{"formula": "SnPtS2Se2", "sg": "C2/m", "xc": "HISS+SOC", "calculated smallest direct gap [eV]": 1.986}
{"formula": "monoclinic Na₂LaBiS₄", "sg": "P2/m", "xc": "r²SCAN", "formation energy [eV per atom]": -1.52}
{"formula": "tetragonal RbYF₄", "sg": "P4/mmm", "xc": "GGA-PBEsol", "formation energy [eV per atom]": -3.70}
{"formula": "SrCd2Al3", "sg": "P6/mmm", "xc": "HSE", "remark": "doubtful: it includes the strain energy of another functional's geometry", "formation energy [eV per atom]": -0.11}
{"formula": "tetragonal Lu₃RhNi₂", "sg": "P4/mmm", "xc": "HSE", "remark": "without LO-TO splitting", "highest zone-center phonon [cm⁻¹]": 149}
{"formula": "Zr4AgGa", "sg": "I422", "xc": "r²SCAN", "density of states within about 0.4 eV of the Fermi level [states/eV per atom]": 1.080}
{"formula": "cubic Ti₂WZn", "sg": "Fm3̄m", "xc": "r²SCAN", "volume [Å³ per atom]": 15.5}
{"formula": "monoclinic Gd₃KNa₂S₆", "sg": "C2/m", "xc": "SevenNet-0 (machine-learned potential)", "remark": "without LO-TO splitting", "highest zone-center phonon [cm⁻¹]": 263}
{"formula": "trigonal Hf₂SnS₃Se₃", "sg": "P3m1", "xc": "optB88-vdW", "remark": "doubtful: the gap is so narrow that the bands may be inverted", "hole mass (harmonic mean over directions) [m_e]": 0.277}
{"formula": "orthorhombic CdHgZnSe₃", "sg": "Imm2", "xc": "SCAN", "calculated band gap [eV]": 0.37}
{"formula": "tetragonal Au₂HgGeTe₄", "sg": "I4̄2m", "xc": "vdW-DF", "lowest optical phonon at the zone centre (negative if imaginary) [cm⁻¹]": 13.41}
{"formula": "orthorhombic Sc₂Pd₂Zn", "sg": "Immm", "xc": "GGA-PBEsol", "lowest optical phonon at the zone centre (negative if imaginary) [cm⁻¹]": 77.58, "electron-phonon coupling constant λ": 0.375, "electrons' mean free path at 300 K [nm]": 5.344}
{"formula": "tetragonal W₃ZrTi₂N₆", "sg": "P4/mmm", "xc": "PET-OMat-S (machine-learned potential)", "lowest optical phonon at the zone centre (negative if imaginary) [cm⁻¹]": -140.9}
{"formula": "trigonal In₄NAs₃", "sg": "P3m1", "case": "at 3 gigapascals", "xc": "HISS", "volume [Å³ per atom]": 23.5}
{"formula": "monoclinic Cs₂CaZn₂Se₃S", "sg": "Cm", "xc": "r²SCAN", "lowest optical phonon at the zone centre (negative if imaginary) [cm⁻¹]": 46.11}
{"formula": "trigonal B₂NP", "sg": "P3m1", "case": "(112̄0) in-plane biaxial strain of +3%", "xc": "MACE-MPA-0 (machine-learned potential)", "energy relative to the unstrained cell [meV/atom]": 21.65, "mean in-plane stress, positive in tension [GPa]": 12.81}